First-principles data

monoclinic hafnia, Cu_i-Mg_Hf pair, charge 0, spin 1/2, about C1 symmetry, nucleus: Cu with 4 O at 1.90 to 1.95 Å, 1 Mg at 2.46 Å and 1 Hf at 2.65 Å, part of the defect and with the most spin | r2SCAN on HSE06 geometries | net spin on the atom (in its Voronoi cell): 0.592 electrons
diamond cubic Si in Fd-3m, Au on Si's site next to interstitial Mn, charge -1, spin 5/2, about C3v symmetry, nucleus: Si with 4 Si at 2.36 to 2.44 Å and 1 Mn at 2.73 Å, 2.73 Å from the atom with the most spin, mean of 3 alike | hybrid DFT (HSE06) (remark: sensitive to the k-mesh) | net spin on the atom (in its Voronoi cell): 0.029 electrons | net s spin on the atom (in its PAW sphere): 0.002 electrons | net p spin on the atom (in its PAW sphere): 0.007 electrons | net d spin on the atom (in its PAW sphere): 0.002 electrons
bixbyite yttria, V_O-Si_Y pair, charge +2, spin 1/2, on the Y site with 6 O at a mean 2.28 Å, about C1 symmetry, nucleus: Y with 5 O at 2.19 to 2.41 Å, 4.08 Å from the atom with the most spin | PBEsol on HSE06 geometries | net spin on the atom (in its Voronoi cell): 0.216 electrons
beta-gallium(III) oxide in C2/m, H_i-Ti_Ga pair, charge +1, spin 1/2, on the Ga site with 6 O at a mean 2.00 Å, about C1 symmetry, nucleus: Ti with 6 O at 1.95 to 2.21 Å, part of the defect and with the most spin | PBEsol on HSE06 geometries | net spin on the atom (in its Voronoi cell): 0.768 electrons
ZB gallium(III) arsenide, Ga_As-C_As pair, charge 0, spin 1/2, about Cs symmetry, nucleus: Ga with 3 As at 2.41 to 2.48 Å and 1 Ga at 2.52 Å, 2.52 Å from the atom with the most spin, mean of 2 alike | PBEsol on HSE06 geometries (remark: probably depends on the cell's size) | net spin on the atom (in its Voronoi cell): 0.100 electrons
low quartz (silicon dioxide), Sn_Si-S_O pair, charge +3, spin 1/2, about C1 symmetry, nucleus: Sn with 3 O at 1.91 to 2.24 Å and 1 Si at 2.62 Å, part of the defect, 3.54 Å from the atom with the most spin | PBEsol on HSE06 geometries | net spin on the atom (in its Voronoi cell): 0.002 electrons
HfSiO4 in I41/amd, Y on Hf's site, charge 0, spin 1/2, about C1 symmetry, nucleus: Si with 4 O at 1.60 to 1.66 Å, 1.66 Å from the atom with the most spin | hybrid DFT (HSE06) (remark: the defect's images may have set the spin's place) | net spin on the atom (in its Voronoi cell): -0.008 electrons | net s spin on the atom (in its PAW sphere): -0.003 electrons | net p spin on the atom (in its PAW sphere): -0.007 electrons
ZrSiO4 in I41/amd, P on Si's site next to interstitial H, charge -1, spin 1/2, about C1 symmetry, nucleus: O with 1 Si at 1.61 Å and 2 Zr at 2.19 to 2.23 Å, 2.23 Å from the atom with the most spin | r2SCAN on HSE06 geometries (remark: this charge is never the stable one) | net spin on the atom (in its Voronoi cell): 0.032 electrons
4H-SiC in P63mc, Al on Si's site next to F on C's site, 4H polytype, charge +1, spin 1/2, on the hexagonal site of Si and the quasi-cubic site of C, about Cs symmetry, nucleus: Si with 3 C at 1.83 to 1.85 Å, with the most spin, mean of 2 alike | r2SCAN on HSE06 geometries (remark: this charge is never the stable one) | net spin on the atom (in its Voronoi cell): 0.248 electrons
carbon (C) in Fd-3m, Hg_C, charge +1, spin 3/2, about Td symmetry, nucleus: Hg with 4 C at 1.94 Å, part of the defect, 1.94 Å from the atom with the most spin | hybrid DFT (HSE06) | net spin on the atom (in its Voronoi cell): 0.380 electrons | net s spin on the atom (in its PAW sphere): -0.036 electrons | net p spin on the atom (in its PAW sphere): 0.425 electrons | net d spin on the atom (in its PAW sphere): 0.184 electrons
periclase (magnesia), Na_Mg-B_Mg pair, charge +1, spin 1/2, about C1 symmetry, nucleus: Mg with 6 O at 2.02 to 2.12 Å, 2.11 Å from the atom with the most spin | hybrid DFT (HSE06) | net spin on the atom (in its Voronoi cell): 0.003 electrons | net s spin on the atom (in its PAW sphere): -0.002 electrons | net p spin on the atom (in its PAW sphere): 0.001 electrons | net d spin on the atom (in its PAW sphere): 0.002 electrons
zinc blende gallium(III) phosphide, Mg_Ga-Mg_Ga pair, charge -1, spin 1/2, about C2v symmetry, nucleus: P with 2 Ga at 2.30 to 2.31 Å and 2 Mg at 2.49 to 2.50 Å, with the most spin | PBEsol on HSE06 geometries (remark: probably depends on the cell's size) | net spin on the atom (in its Voronoi cell): 0.194 electrons
tetragonal rutile stannic oxide, In_Sn, charge 0, spin 1/2, about Cs symmetry, nucleus: Sn with 6 O at 2.06 to 2.08 Å, 3.69 Å from the atom with the most spin | PBEsol on HSE06 geometries | net spin on the atom (in its Voronoi cell): -0.001 electrons
α-aluminum oxide, Hg_Al, charge 0, spin 1/2, about C1 symmetry, nucleus: Hg with 6 O at 2.05 to 2.31 Å, part of the defect, 2.2 Å from the atom with the most spin | PBEsol on HSE06 geometries | net spin on the atom (in its Voronoi cell): 0.227 electrons
monoclinic zirconium dioxide, S_O, charge +1, spin 1/2, on the O site with 3 Zr at a mean 2.09 Å, about C1 symmetry, nucleus: Zr with 6 O at 2.06 to 2.27 Å and 1 S at 2.45 Å, 2.45 Å from the atom with the most spin | PBEsol on HSE06 geometries (remark: this charge is never the stable one) | net spin on the atom (in its Voronoi cell): 0.015 electrons
HZO (HfZrO4) in Pc, Ta_Hf-Ga_Hf pair, polar orthorhombic phase, Hf and Zr in alternate (001) planes, charge -1, spin 1/2, about C1 symmetry, nucleus: Zr with 7 O at 2.08 to 2.29 Å, 3.39 Å from the atom with the most spin | hybrid DFT (HSE06) | net spin on the atom (in its Voronoi cell): 0.011 electrons | net s spin on the atom (in its PAW sphere): 0.002 electrons | net d spin on the atom (in its PAW sphere): 0.009 electrons
anatase TiO2 in I41/amd, Ni on Ti's site, charge -2, spin 1, about D2d symmetry, nucleus: Ti with 6 O at 1.86 to 2.03 Å, 2.99 Å from the atom with the most spin, mean of 4 alike | PBEsol on HSE06 geometries | net spin on the atom (in its Voronoi cell): 0.004 electrons
wurtzite AlN in P63mc, Li on Al's site next to Y on Al's site, charge -1, spin 1/2, about Cs symmetry, nucleus: Y with 5 N at 2.15 to 2.70 Å, part of the defect, 2.16 Å from the atom with the most spin | r2SCAN on HSE06 geometries | net spin on the atom (in its Voronoi cell): 0.018 electrons
c-boron nitride, Ni_B, charge -1, spin 1, about Cs symmetry, nucleus: Ni with 4 N at 1.81 to 1.82 Å, part of the defect and with the most spin | DD-PBE0 on HSE06 geometries | net spin on the atom (in its Voronoi cell): 1.522 electrons
diamond-cubic Ge in Fd-3m, Ga on Ge's site next to N on Ge's site, at the measured lattice, charge -1, spin 1/2, about C3v symmetry, nucleus: Ge with 4 Ge at 2.45 to 2.46 Å, 9.67 Å from the atom with the most spin, mean of 3 alike | DD-PBE0 on HSE06 geometries (remark: the cell is far too small for this state; sensitive to the k-mesh) | net spin on the atom (in its Voronoi cell): 0.005 electrons
hexagonal La2O3 in P-3m1, N on O's site next to N on O's site, charge +1, spin 1/2, on the O site with 6 La at a mean 2.73 Å and the O site with 4 La at a mean 2.39 Å, about Cs symmetry, nucleus: La with 6 O at 2.35 to 2.78 Å and 1 N at 2.65 Å, 2.65 Å from the atom with the most spin | hybrid DFT (HSE06) (remark: this charge is never the stable one) | net spin on the atom (in its Voronoi cell): 0.020 electrons | net s spin on the atom (in its PAW sphere): 0.001 electrons | net p spin on the atom (in its PAW sphere): 0.005 electrons | net d spin on the atom (in its PAW sphere): 0.007 electrons | net f spin on the atom (in its PAW sphere): 0.005 electrons
β-silicon nitride in P63/m, B_Si-Al_Si pair, charge -1, spin 1/2, about Cs symmetry, nucleus: Si with 4 N at 1.73 to 1.74 Å, 3.39 Å from the atom with the most spin, mean of 2 alike | hybrid DFT (HSE06) | net spin on the atom (in its Voronoi cell): 0.000 electrons | net d spin on the atom (in its PAW sphere): 0.001 electrons